Within DFT (r2SCAN), Mn2Pd8Si [Immm] is found to have a number of 3d electrons per manganese atom in filled states of 5.4, a centre of gravity of the occupied Mn 3d states with respect to the Fermi energy of -2.96 eV, a number of 4d electrons per palladium atom in filled states of 9.4, a centre of gravity of the occupied Pd 4d states with respect to the Fermi energy of -2.78 eV, a number of 3p electrons per silicon atom in filled states of 2.6 and a centre of gravity of the occupied Si 3p states with respect to the Fermi energy of -4.44 eV.
Within DFT (r2SCAN), cubic K2CeTeO6 [Fm-3m, cubic] is found to have a spacing of the two lowest CBs of 0.11 eV, an effective mass of holes of 2.0 m₀, a DOS effective mass m*_DOS (holes) of 8.5 m₀, a N_V (300 K) of 6.2e+20 cm^-3 and an energy separation ΔE to the next valence band of 0.00 eV.
Within hybrid DFT (HSE06), AgMgF6 [P-1] is found to have a calculated lowest direct bandgap of 2.10 eV.
Within r2SCAN+rVV10, monoclinic C6H15N3O7 [P21, monoclinic] is found to have an average net Bader charge per C atom of 0.68 e, an average net Bader charge per H atom of 0.28 e, an average net Bader charge per O atom of -0.97 e and an average net Bader charge per N atom of -0.48 e.
Within r2SCAN+rVV10, triclinic Hg2Se2Br [P-1, triclinic] is found to have a calculated lowest direct bandgap of 1.31 eV and a calculated E_gap with SO coupling of 1.15 eV.
monoclinic Tl2WF6 [P21/c, monoclinic] was studied in r2SCAN+U, where its formation energy per atom equals -2.43 eV per atom.
Within DFT (r2SCAN), monoclinic TcAl4 [Cm, monoclinic] is found to have an elastic constant C44 of 82.1 GPa, an elastic constant C55 of 71.4 GPa, an elastic constant C66 of 77.1 GPa, an elastic constant C15 of 19.7 GPa, an elastic constant C25 of -11.5 GPa and an elastic constant C35 of 24.0 GPa.
tetragonal YPdGa5 [P4/mmm, tetragonal] was studied in DFT (r2SCAN), where its V_zz at the Y nucleus equals -1.53 ×10²¹ V/m², its η of the EFG at Y equals 0.00, its V_zz at the Pd nucleus equals -0.90 ×10²¹ V/m², its η of the EFG at Pd equals 0.00, its magnitude of the Pd quadrupole coupling constant equals 14.4 MHz and its highest NQR transition frequency for Pd equals 4.33 MHz.
Within r2SCAN+rVV10, rhombohedral Fr2TlCl3 [R-3c, rhombohedral] is found to have a Tl–Cl nearest-neighbor distance of 3.30 Å and a Fr–Cl nearest-neighbor distance of 3.40 Å.
Within r2SCAN+rVV10, monoclinic Sr6Te3SeS2 [C2/m, monoclinic] is found to have a formation energy per atom of -2.21 eV per atom.
orthorhombic Cs2Co2PdSe4 [Fmmm, orthorhombic] was studied in r2SCAN+rVV10, where its magnitude of the Co quadrupole coupling constant equals 111 MHz, its highest NQR transition frequency for Co equals 23.0 MHz, its V_zz at the Se nucleus equals 8.72 ×10²¹ V/m² and its η of the EFG at Se equals 0.72.
triclinic C22H24N2O18 [P-1, triclinic] was studied in r2SCAN+rVV10, where its n-type DOS effective mass equals 6.6 m₀, its effective density of states in the conduction band at 300 K equals 4.2e+20 cm^-3, its spacing of the two lowest CBs equals 0.19 eV, its effective mass of holes equals 48 m₀, its DOS effective mass m*_DOS (holes) equals 18 m₀ and its N_V (300 K) equals 1.9e+21 cm^-3.
monoclinic MnNi6Cu5 [P2/m, monoclinic] was studied in DFT (r2SCAN), where its V_zz at the Mn nucleus equals -1.09 ×10²¹ V/m², its η of the EFG at Mn equals 0.25, its magnitude of the Mn quadrupole coupling constant equals 8.72 MHz and its highest NQR transition frequency for Mn equals 2.58 MHz.
tetragonal Nb5Ga3 [I4/mcm, tetragonal] was studied in DFT (r2SCAN), where its unscreened Drude ħω_p equals 2.79 eV, its minimum Drude plasma frequency over polarization directions equals 2.07 eV, its position of the lowest plasmon resonance equals 20.15 eV, its fraction of incident sunlight absorbed by an opaque specimen equals 42 %, its daylight transmittance of a 10 nm film equals 18 % and its width of the hyperbolic frequency range equals 0.00 eV.
rhombohedral GeTe [R-3m, rhombohedral] was studied in r2SCAN+rVV10, where its number of 4s electrons per germanium atom in filled states equals 1.7, its centre of gravity of the occupied Ge 4s states with respect to the Fermi energy equals -8.55 eV, its number of 4p electrons per germanium atom in filled states equals 2.4, its number of 5s electrons per tellurium atom in filled states equals 1.8, its centre of gravity of the occupied Te 5s states with respect to the Fermi energy equals -11.99 eV and its number of 5p electrons per tellurium atom in filled states equals 4.1.
Within DFT (r2SCAN), orthorhombic Pd5Ga3 [Pbam, orthorhombic] is found to have an interband ε_2 averaged over 800–2500 nm of 49.